{"formula": "calcium manganese palladium arsenide (Ca2MnPd3As4)", "sg": "P-4m2", "xc": "r²SCAN", "worst-axis ρ0λ [×10⁻¹⁶ Ω m²]": 65.3}
{"formula": "titanium vanadium nitride (Ti3VN4)", "sg": "Pm-3m", "xc": "r²SCAN", "logarithmic volume derivative of the magnetic moment": 0.93, "bulk modulus under hydrostatic loading [GPa]": 288}
{"formula": "La3FeSn intermetallic", "sg": "Pm-3m", "xc": "r²SCAN", "interband ε2 at 0.5 eV": 42, "interband ε2 at 0.75 eV": 26, "interband ε2 at 1 eV": 22, "interband ε2 at 1.25 eV": 23, "interband ε2 at 1.5 eV": 24, "interband ε2 at 2 eV": 21}
{"formula": "calcium titanium nitride (Ca7TiN6)", "sg": "Ibam", "xc": "r²SCAN", "second-order elastic constant C44 [GPa]": 51.8, "second-order elastic constant C55 [GPa]": 42.5, "second-order elastic constant C66 [GPa]": 46.8}